Computed values

Task: estimate the r2SCAN+rVV10 and r2SCAN result for monoclinic ordered Cd₀.₅Zn₀.₅Se (space group Cm).
Answer: electron Frohlich coupling 0.374, electron polaron binding 10 meV, electron polaron mass 0.12 m_e, hole Frohlich coupling 0.809, hole polaron binding 23 meV and mean longitudinal polar phonon 28 meV

Task: estimate the r2SCAN+U result for monoclinic Na₄CoTeO₆ (space group P2/c) (at T = 600 K).
Answer: median free path (heat carriers) 11 nm, median speed (heat carriers) 3.3 km/s and median lifetime (heat carriers) 3.0 ps